{"compound": "rhombohedral Cd4MgSe3Te2", "space_group": "R3m, #160", "method": "MACE-MPA-0+D3(BJ) (machine-learned potential)", "remark": "without LO-TO splitting", "highest zone-center phonon frequency [cm⁻¹]": 252}
{"compound": "orthorhombic ordered NiGe0.5Si0.5", "space_group": "Pmn2_1, #31", "method": "GGA-PBEsol", "remark": "without LO-TO splitting", "highest zone-center phonon frequency [cm⁻¹]": 397}
{"compound": "tetragonal ordered Hf0.5Ti0.5N", "space_group": "P4/nmm, #129", "method": "GGA-PBE", "remark": "without LO-TO splitting", "highest zone-center phonon frequency [cm⁻¹]": 603}
{"compound": "orthorhombic CoFe2Ni", "space_group": "Pmmm, #47", "method": "EAM (force field)", "remark": "without LO-TO splitting", "highest zone-center phonon frequency [cm⁻¹]": 297}
{"compound": "tetragonal Co3Ni", "space_group": "P4/mmm, #123", "method": "MACE-MPA-0 (machine-learned potential)", "remark": "without LO-TO splitting", "highest zone-center phonon frequency [cm⁻¹]": 236}
{"compound": "CdCrSe2", "space_group": "R3m", "method": "PET-OMat-S (machine-learned potential)", "remark": "without LO-TO splitting", "highest zone-center phonon frequency [cm⁻¹]": 214}
{"compound": "trigonal CNNbTa", "space_group": "P3m1, #156", "method": "PET-OMAD-S (machine-learned potential)", "remark": "without LO-TO splitting", "highest zone-center phonon frequency [cm⁻¹]": 747}
{"compound": "orthorhombic B2CoFe", "space_group": "Pmn2_1, #31", "method": "MACE-MPA-0 (machine-learned potential)", "remark": "without LO-TO splitting", "highest zone-center phonon frequency [cm⁻¹]": 709}
{"compound": "monoclinic N2ScY", "space_group": "C2/m, #12", "method": "MACE-MPA-0 (machine-learned potential)", "remark": "without LO-TO splitting", "highest zone-center phonon frequency [cm⁻¹]": 611}
{"compound": "orthorhombic CNbSTa", "space_group": "Imm2, #44", "method": "GGA-PBEsol", "remark": "without LO-TO splitting", "highest zone-center phonon frequency [cm⁻¹]": 569}
{"compound": "trigonal F6GeKRb", "space_group": "P3m1, #156", "method": "PET-MAD-S 1.6 (machine-learned potential)", "remark": "without LO-TO splitting", "highest zone-center phonon frequency [cm⁻¹]": 596}
{"compound": "orthorhombic Al3AsP2", "space_group": "Imm2, #44", "method": "PET-OMat-S (machine-learned potential)", "remark": "without LO-TO splitting", "highest zone-center phonon frequency [cm⁻¹]": 424}
{"compound": "orthorhombic TaTiW2", "space_group": "Cmm2, #35", "method": "EAM (force field)", "remark": "without LO-TO splitting", "highest zone-center phonon frequency [cm⁻¹]": 254}
{"compound": "trigonal ordered AlAs0.5Sb0.5", "space_group": "P3m1, #156", "method": "PET-OMAD-S (machine-learned potential)", "remark": "without LO-TO splitting", "highest zone-center phonon frequency [cm⁻¹]": 344}
{"compound": "tetragonal As2In3P", "space_group": "I-4m2, #119", "method": "GGA-PBEsol", "remark": "without LO-TO splitting", "highest zone-center phonon frequency [cm⁻¹]": 296}
{"compound": "monoclinic Cr3Fe2", "space_group": "C2/m, #12", "method": "PET-OMat-S (machine-learned potential)", "remark": "without LO-TO splitting", "highest zone-center phonon frequency [cm⁻¹]": 301}
{"compound": "trigonal CrGeTe2", "space_group": "P-3m1, #164", "method": "GGA-PBE", "remark": "without LO-TO splitting", "highest zone-center phonon frequency [cm⁻¹]": 169}
{"compound": "Sb4S3Te3", "space_group": "C2/m", "method": "PET-MAD-S 1.6+D3(BJ) (machine-learned potential)", "remark": "without LO-TO splitting", "highest zone-center phonon frequency [cm⁻¹]": 245}
{"compound": "rhombohedral Ag6Au", "space_group": "R-3, #148", "method": "EAM (force field)", "remark": "without LO-TO splitting", "highest zone-center phonon frequency [cm⁻¹]": 164}
{"compound": "monoclinic CoGeIrSi", "space_group": "P2_1, #4", "method": "GGA-PBE", "remark": "without LO-TO splitting", "highest zone-center phonon frequency [cm⁻¹]": 379}
{"compound": "orthorhombic ordered TaW0.5Mo0.5", "space_group": "Immm, #71", "method": "EAM (force field)", "remark": "without LO-TO splitting", "highest zone-center phonon frequency [cm⁻¹]": 215}
{"compound": "In2PAs", "space_group": "I-42d", "method": "GGA-PBE", "remark": "without LO-TO splitting", "highest zone-center phonon frequency [cm⁻¹]": 301}
{"compound": "trigonal AlAsGa2Sb2", "space_group": "P3m1, #156", "method": "GGA-PBEsol", "remark": "without LO-TO splitting", "highest zone-center phonon frequency [cm⁻¹]": 352}
{"compound": "trigonal C2SiTa", "space_group": "P3m1, #156", "method": "GGA-PBEsol", "remark": "without LO-TO splitting", "highest zone-center phonon frequency [cm⁻¹]": 821}